We ran r2SCAN with HSE06 band edges on the phosphorus vacancy (V_P) in AlSiP3 (#62) (site 8d at 0.11 0.06 0.61) and found that its trap level E_t − E_v (+1/0) is 0.54 eV and its trap depth E_c − E_t (+1/0) is 0.33 eV.